Calculated properties

SiMe2Cl2 adsorbed on bare C54-TiSi2(001) (coverage 0.64 per nm², reacted: split into SiC2H6Cl (on Si and Ti) and Cl (on Ti), 1 Si-Cl bond opened) was studied in optB88-vdW (remark: not checked against measurements; the thin slab distorts; the surface is metastable, as it has a lower form; other products may be lower), where its ΔE<sub>ads</sub>, reactive, from the gas phase (exothermic < 0) equals -2.34 eV. Within scalar-relativistic LDA, an isolated Cu⁰–Hf⁰ atom pair (lowest electronic state found, relative to the separate atoms) (remark: not checked against measurements; lacks spin-orbit coupling, which matters here) is found to have a two-body interaction energy at 1 Å separation of 139.1 eV, a two-body interaction energy at 1.1 Å separation of 84.14 eV, a two-body interaction energy at 1.2 Å separation of 50.84 eV, a two-body interaction energy at 1.3 Å separation of 30.56 eV, a two-body interaction energy at 1.4 Å separation of 18.10 eV and a two-body interaction energy at 1.5 Å separation of 10.36 eV.